Computed values

Within r2SCAN with HSE06 band edges, a missing O atom (VO) in CaAs2O6 in P-31m, trigonal (in the growth that favours it most) (remark: further charges may be stable) is found to have an energy of defect formation with the Fermi level at the gap centre of 2.27 eV.
Within HSE06, a (101)-oriented surface of marcasite-type RuP2 in Pnnm, orthorhombic (outermost layer P, subsurface Ru, from the bulk band edges) is found to have an electron affinity of 4.27 eV.
Sb-site O (OSb) in Sr2MgBiSb in Cmc2_1, orthorhombic (in the growth that favours it most) was studied in r2SCAN+rVV10 with HSE06 band edges, where its energy of defect formation with the Fermi level at the gap centre equals 2.73 eV.
Se vacancy in MgZnSe2 in P-4m2 was studied in r2SCAN+rVV10 with HSE06 band edges, where its E_ZPL (electron capture, initial charge +1) equals 1.51 eV, its reorganization energy for electron capture by the q = +1 defect equals 1.16 eV, its mean energy of the phonons coupled to electron capture by a center of charge +1 equals 16 meV, its S (Huang–Rhys, lower bound) for e⁻ capture at q = +1 equals 75.0 and its classical activation energy for non-radiative electron capture by a centre of charge +1 equals 0.03 eV.